Simulation summary

| compound | space group | case | functional | magnetic moment [μB per atom] |
|---|---|---|---|---|
| Ti2Cl3Br3 | - | isolated sheet | PW91 | 0.25 |
| MoReS4 | P-6m2 | - | vdW-DF-cx | 0.08 |
| FePt3Ni2 | P2/m | - | PBEsol | 0.86 |
| FeCoNi2 | F-43m | - | vdW-DF-C09 | 1.36 |